Simulation summary

r²SCAN predicts that Dy6ReO12 in R-3 has a mean atomic volume of 13.4 A^3/atom.

PBEsol gives ThPt3Be in P4mm a mean atomic volume of 16.8 A^3/atom.

r²SCAN predicts that garnet-type La3Sc2Ga3O12 has a mean atomic volume of 13.3 A^3/atom.

r²SCAN+rVV10 gives OsK2F6 in P-3m1 a mean atomic volume of 14.3 A^3/atom.

r²SCAN+U predicts that Cu2CaK4O4 in P41212 has a mean atomic volume of 19.0 A^3/atom.

r²SCAN predicts that beryllium molybdate (BeMoO4) in P3121 has a mean atomic volume of 14.3 A^3/atom.

r²SCAN+U gives V3Tl2O7 in C2/m a mean atomic volume of 18.6 A^3/atom.

r²SCAN+rVV10 predicts that IrRhS3 in Pca21 has a mean atomic volume of 15.6 A^3/atom.